Simulation summary

Task: estimate the r2SCAN ΔSCF on r2SCAN+rVV10 geometries result for a surface N atom (bonded to 4 Al; 2.5 Å below the surface's top heavy atom; one of 5 alike) of F-covered AlN(0001) (3 F per 4 topmost Al) (remark: its lab check passed, but had no case like this; the slab has an unscreened polarization field; the slab's own field lowers the top's lines by roughly 0.55 eV against the substrate's).
Answer: ΔBE(N 1s) vs. the substrate peak -0.45 eV and N 1s CLS in the initial-state approximation, relative to the substrate peak -0.73 eV

Task: estimate the r2SCAN result for O_i defect in amorphous In-Ga oxide, cation ratio In:Ga = 1:2 (site with a peroxo group for q = 0, binding Ga (1.95 Å) and In (2.25 Å) through one O, Ga (1.97 Å) and In (2.30 Å) through the other) (remark: a learned potential made the glass; not checked against measurements, and a related check on crystals missed; one site in one model; includes a lasting rearrangement of the glass).
Answer: trap level Et − Ev (0/−2) 0.62 eV

Q: What does optB88-vdW//rev-vdW-DF2 give for decomposition of adsorbed Al(CH3)3 to adsorbed Al(CH3)2 and adsorbed CH3 on the Ni(111) surface (remark: the same calculation in rev-vdW-DF2 missed its lab check; it probably has a faster way to split; no saddle, as the path falls straight to the products; the top lies below the separated reactants or products)?
A: The barrier along the proposed path, relative to the adsorbed reactant is -0.04 eV and the maximum energy along the proposed reaction path, relative to the gas-phase reactant is -1.48 eV.

Q: What does PBEsol give for scandium copper silicide (Sc3Cu4Si4) in Immm, no. 71 (relaxed using the r2SCAN functional, a the shortest axis and c the longest)?
A: The areal ballistic conductance for transport normal to the (111) plane is 0.316 ×10¹⁵ S/m².

Task: estimate the rev-vdW-DF2 result for NHNH on Rh(211).
Answer: change in zero-point energy upon adsorption 0.09 eV, q_Bader(ads) -0.42 e, adsorption-induced work function shift Δφ for a surface area of 1.07 nm² per adsorbate -0.49 eV and top harmonic vibrational frequency of the adsorbed species 3315 1/cm

Task: estimate the B2GP-PLYP-D3(BJ)//ωB97X-D3(BJ) result for the gas-phase electron-impact dissociative ionization e + ReF6 → ReF5⁺ + F + 2e (remark: not checked against measurements).
Answer: thermochemical onset at 0 K 14.19 eV

Task: estimate the HSE06 on r2SCAN geometries result for an O atom (bonded to 1 In, 1 Ga and 2 Zn at 1.83 to 2.13 Å) in a-InGaZnO4 cooled at a rate of 3 × 10¹² K/s (quenched sample no. 5, free of defects) (remark: such values missed their lab check; a learned potential made the glass; the sign means little, as η is near 1).
Answer: electric quadrupole coupling constant C_Q of the O-17 nucleus 2.60 MHz

Q: What does B3LYP-D4/C-PCM give for the second transition state in the aqueous cleavage of the Si-H bond of Si(OH)3-H by HF2⁻ (3 further explicit waters, etchant at 1 mol/L, associative path; at this point: Si-H breaks and H transfer)?
A: The Si–H(leaving group) distance is 1.777 Å and the magnitude of the imaginary frequency ν‡ is 592 1/cm.

Q: What does r2SCAN+rVV10//rev-vdW-DF2 give for CoH(PF3)4 adsorbed on the Al/Co-terminated CoAl(110) surface (remark: the same calculation in rev-vdW-DF2 missed its lab check on binding energies; the slab's lower magnetic state isn't used)?
A: The Gibbs adsorption energy within the harmonic approximation at 200 °C and 10 Pa is 0.75 eV, the Gibbs adsorption energy within the harmonic approximation at 300 °C and 10 Pa is 1.03 eV and the Gibbs adsorption energy within the harmonic approximation at 400 °C and 10 Pa is 1.30 eV.

Task: estimate the HSE06 on r2SCAN+rVV10 geometries result for antipolar orthorhombic (Pbca) ZrO2 doped with 6.25 cat.% Sr, charge-compensated by oxygen vacancies on 3.12% of the O sites (fully relaxed Zr30Sr2O62 supercell, one special quasi-random structure) (remark: not checked against measurements).
Answer: calculated E_gap (counting any defect levels) 5.26 eV

Q: What does ωB97M-V/SMD//B3LYP-D4 with 12 explicit outer waters and a learned potential's vibrations give for the aqueous conversion of [Cu(C2H7NO)(H2O)]⁺ (linear, singlet, ligand bound by 1 amine N, protonated at alcohol O) to [Cu(C2H7NO)(H2O)2]⁺ (T-shaped, singlet, ligand bound by 1 amine N, protonated at alcohol O) (balanced by liquid water; ligand, in any protonation state: ethanolamine) (remark: not checked against measurements; unsure by about 10 kJ/mol)?
A: The standard free energy change ΔG° at 25 °C is 3.0 kJ/mol.

Task: estimate the LAK on r2SCAN geometries result for an O atom (of a hydroxyl; neighbours Ga at 1.87 Å (which has 4 O), In at 2.21 Å (5 O); H at 0.978 Å; 0.98 Å from the defect) at interstitial H (charge -1; as a hydroxyl; nearest metals Ga at 2.5 Å, In at 2.7 Å, Ga at 3.2 Å, In at 3.2 Å and Ga at 3.5 Å) in amorphous In-Ga-Zn oxide (In:Ga:Zn = 2:2:1) (remark: such values missed their lab check; a learned potential made the glass; it may ionize in a larger cell; metals trap two of the electrons, and in HSE06 such forms are almost never as stable as charge +1; includes a lasting rearrangement of the glass; the sign means little, as η is near 1).
Answer: electric quadrupole coupling constant C_Q of the O-17 nucleus -6.02 MHz and quadrupole asymmetry parameter η 0.84

Task: estimate the r2SCAN on HSE06 geometries result for Au incorporated on the Si sublattice in α-quartz SiO2 in P3_221, no. 154 (+1 charge state, S = 1, near-C1 symmetry).
Answer: N↑ − N↓ summed over all Au atoms 0.40 electrons, N↑ − N↓ summed over all O atoms 1.62 electrons and N↑ − N↓ summed over all Si atoms -0.02 electrons

Task: estimate the r2SCAN+rVV10 result for Mo_6/(2×2)-O/Ru(0001) (θ_O = 0.25 ML, O at hcp sites) (most stable flat-lying geometry) (remark: the slab's magnetism may be an artefact).
Answer: shortest Mo-Mo distance in the cluster 2.20 Å, shortest interatomic distance to O in the surface 2.05 Å, Q_Bader of the cluster 2.53 e, Hirshfeld net spin population N↑ − N↓ of the cluster 0.1 μB and energy to detach the cluster from the support with its shape held frozen (positive if bound) 15.49 eV

Q: What does B2GP-PLYP-D3(BJ)//ωB97X-D3(BJ) give for the gas-phase dissociative electron attachment e⁻ + Ta(O)Me2 → TaMe2⁻ + O (remark: not checked against measurements; a ground state's spin is unsure; spin-contaminated)?
A: The thermochemical onset at 0 K is 8.03 eV.

Task: estimate the LDA on r2SCAN+rVV10 geometries result for a free-standing (101) film of 8 cation layers cut from polar orthorhombic (Pca21) ZrO2 (polar axis c, with 1 NH3 taken up on each face per 37 Å² cell) (remark: not checked against measurements; includes the effect of the field from its faces' net charge; it may have no barrier to the lower form; only metastable).
Answer: slab energy in excess of the bulk crystal and free NH3 at 0 K, divided by the total area of both surfaces 1.293 J/m^2, E_rel w.r.t. monoclinic P21/c bulk and NH3(g) at 0 K 414.0 meV per cation and binding energy per adsorbed NH3 relative to the pristine film (negative for favorable binding) -1.690 eV

Q: What does r2SCAN+rVV10 give for P21/c-phase Hf0.5Zr0.5O2 doped with vanadium (12.5% of cation sites), charge-balanced by cation vacancies (3.12% of cation sites) (fully relaxed Zr14Hf13V4O64 supercell, one special quasi-random structure)?
A: The density (ρ) is 7.279 g/cm3 and the effective frequency of the polar lattice vibrations is 338 1/cm.

Task: estimate the ωB97M-V//r2SCAN+rVV10 result for the ligand transfer O* + Hacnac → O-H* + acnac* (acnac = 4-iminopent-2-en-2-olate), which hands acnac to a top Hf atom (originally bonded to 5 O) on a-HfO2 surface, no adsorbates (1.19 nm² supercell) (remark: not checked against measurements; one patch of a glass that a learned potential made).
Answer: adsorption energy before reaction (negative if bound) -2.57 eV, energy of reaction, separated reactants to product -2.17 eV and reaction energy (from the separated reactants to the product, in the surface's lowest form found) -3.18 eV

Task: estimate the PBEsol + Boltzmann transport result for fcc Cu(100) under a thin melt-quenched SiO2 layer deposited with about 4 extra O atoms per nm² (layer of 42 atoms per nm², mean of 2 samples, 102 Å² surface cell) (remark: the same calculation in r2SCAN missed its lab check; a learned potential made the layer).
Answer: 1 - p (0 for a specular surface) 0.469 and resistivity size-effect coefficient per surface, Δρ × t, thick-film limit 5.38 μΩ cm nm

Task: estimate the PBEsol on HSE06 geometries result for a complex of Mg incorporated on the Al sublattice and an Al vacancy in corundum (Al2O3) (charge -1, spin 1/2, about C1 symmetry, nucleus: Al with 6 O at 1.76 to 2.08 Å, 1.92 Å from the atom with the most spin) (remark: the ground state is unsure).
Answer: ²⁷Al nuclear quadrupole coupling constant (NQCC) -3.82 MHz and Voronoi atomic spin population ρ -0.004 electrons

Task: estimate the r2SCAN+rVV10 result for polar Pca2₁ Hf0.5Zr0.5O2 containing La on 12.5% of cation sites together with compensating O-site vacancies on 3.12% of O sites ((111)-oriented film at +2% biaxial strain, single Hf14Zr14La4O62 special quasirandom structure) (remark: the polar phase is strongly distorted).
Answer: effective coordination number around O 3.2 and mean bond length around O 2.153 Å

Task: estimate the r2SCAN ΔSCF on r2SCAN+rVV10 geometries result for a surface Si atom (bonded to H and 2 Si, and to C of the adsorbate; 1.5 Å below the adsorbate-free surface's top heavy atom) beside reacted hexafluorobutadiene (split into C4F5 (on Si) and F (on Si)) on OH/H-terminated Si(100)-(2×1) (one of each per dimer, all OH on the same side of the dimer row) (surface concentration Γ = 0.85 nm⁻²) (remark: its lab check passed, but had no case like this; other products may be lower).
Answer: BE(Si 2p3/2) relative to E_vac of the surface prior to adsorption (single-line experimental calibration) 104.21 eV, ΔBE(Si 2p3/2) vs. the substrate peak 0.64 eV, Si 2p3/2 CLS in the initial-state approximation, relative to the substrate peak 0.22 eV and final-state contribution to the Si 2p3/2 core-level shift relative to the substrate peak 0.42 eV

Task: estimate the rev-vdW-DF2//r2SCAN+rVV10 result for tricarbonyl(trimethylenemethane)ruthenium adsorbed on a full inhibitor layer of ethanol (bound by EtOH → C2H5O* + ½ H2; 6.7 per nm²), less one molecule per cell, on bare W(110) (1.48 nm² cell) (remark: not checked against measurements; it binds more strongly between the inhibitors; the reference layer relaxed to a lower form).
Answer: molecular adsorption energy, E(surface + molecule) − E(surface) − E(molecule) -0.24 eV

Q: What does HSE06 give for a complex of B incorporated on the C sublattice and B incorporated on the Si sublattice in 3C-SiC in F-43m, no. 216 (minimum-energy configuration at every charge state) (remark: not checked against measurements)?
A: The defect level E(0/-1) − Ev, hydrostatic strain with ΔV/V₀ = -1.5% is 1.497 eV, the defect level E(0/-1) − Ev, hydrostatic strain with ΔV/V₀ = +1.5% is 1.545 eV, the Ev-referenced 0/-1 charge-state transition energy at -2% biaxial strain in the (001) plane, most favourable orientation is 1.403 eV, the Ev-referenced 0/-1 charge-state transition energy at +2% biaxial strain in the (001) plane, most favourable orientation is 1.422 eV, the ε(0/-1) − E_VBM for the lowest-energy orientation under [110] uniaxial stress at -1% strain is 1.439 eV and the ε(0/-1) − E_VBM for the lowest-energy orientation under [110] uniaxial stress at +1% strain is 1.485 eV.

Task: estimate the r2SCAN-D4/SMD//B3LYP-D4 with no outer waters and a literature proton hydration energy result for the acid dissociation [RuO(O2)(OH)2(H2O)] ⇌ [RuO(O2)(OH)3]⁻ + H⁺ in water (ligand, in any protonation state: peroxide) (remark: the same calculation in ωB97M-V/SMD missed its lab check; the method's mean absolute error on like measurements is 4.0 log units; a ligand is largely a radical, so the oxidation state is only formal).
Answer: −log₁₀ Ka (T = 25 °C) 2.0

Q: What does one-shot HSE06 on r2SCAN+rVV10 orbitals and geometries give for the 6-cation-layer brookite TiO2(100) slab in vacuum (indexed with a = 9.2 Å, b = 5.4 Å, c = 5.1 Å, 1 × (O → NH) per 28 Å² on each surface) (remark: not checked against measurements; sensitive to the arrangement of H; one-shot gaps come out too wide in this compound; the k-mesh can miss a band edge)?
A: The electron affinity referenced to the mean vacuum level of the two surfaces is 3.49 eV and the calculated E_gap (counting any surface states) is 3.54 eV.

Task: estimate the r2SCAN result for P21/c-phase ZrO2 with 6.25% of cation sites Y, 6.25% of cation sites Sc and 3.12% of O sites vacant to compensate charge (fully relaxed Zr28Y2Sc2O62 supercell, one special quasi-random structure) (remark: not checked against measurements).
Answer: calculated E_gap (counting any defect levels) 4.14 eV

Task: estimate the PW6B95-D3(BJ)//ωB97X-D3(BJ) result for the reactant complex of the gas-phase protolysis Nb((CH3)3CN)(N(CH3)2)3 + HCOOH → Nb((CH3)3CN)(N(CH3)2)2(HCOO) + HN(CH3)2 (multiplicity = 1) (remark: not checked against measurements).
Answer: enthalpy relative to the separated reactants at 298 K -41.2 kJ/mol

Task: estimate the r2SCAN result for an O atom (bonded to 4 Ga; 2.70 Å from the defect) at interstitial H (charge -1; as a hydroxyl; nearest metals Ga at 2.3 Å, Ga at 2.5 Å, Ga at 2.6 Å, Ga at 2.9 Å and Ga at 3.2 Å) in Ga2O3 (amorphous) (remark: not checked against measurements; a learned potential made the glass; metals trap two of the electrons, and in HSE06 such forms are almost never as stable as charge +1; includes a lasting rearrangement of the glass; without the cell's charged background, about 0.2 eV higher per unit of positive charge; with the core hole its sign may differ).
Answer: initial-state contribution to the O 1s binding energy shift from the average over O atoms in the defect-free film -0.65 eV and O 1s BE shift (initial state only, same atom, defective minus pristine) -0.68 eV

Task: estimate the PBEsol result for calcium nickel silicide (CaNi2Si2) in I4/mmm, no. 139 (remark: not checked against measurements).
Answer: electron-phonon coupling constant λ 0.315, electron–phonon transport coupling parameter λtr for current along a 0.364, transport electron-phonon coupling constant λtr along c 0.315 and logarithmically averaged phonon energy ħω_log 20.3 meV

Q: What does PBEsol (partly with r2SCAN force constants) + T-matrix and Boltzmann transport give for Sb on Si's site in beta-Si3N4 in P63/m (charge -1, Sb relaxed off the site, like an interstitial beside a vacancy, no free-carrier scattering, 1e20 defects/cm³, averaged over directions) (remark: the same calculation in r2SCAN missed its lab check on dopants that give free carriers; the defect's scattering is probably a little low; this method makes the pure crystal's conductivity far too high)?
A: The increase in thermal resistivity at 300 K is 12 m K/kW.

Q: What does harmonic transition-state theory on rev-vdW-DF2 give for Al(N(CH3)2)2(acac)* → Al(N(CH3)2)2* + acac* on the Al/Ni-terminated NiAl(110) surface (acac: acetylacetonate) (remark: this method missed its lab check on barriers; the saddle has no imaginary mode on a rigid slab; the barrier may be too low, as DFT didn't follow the whole path; the saddle is mainly another motion than the bond's breaking)?
A: The lg(k_fwd/s⁻¹) at 200 °C is 1.1, the lg(k_fwd/s⁻¹) at 300 °C is 3.3, the lg(k_fwd/s⁻¹) at 400 °C is 4.8, the log10 of the site-normalized backward rate constant in s⁻¹ at unit coverages, 300 °C is 7.0 and the base-10 logarithm of the reactive sticking coefficient at 300 °C is -0.2.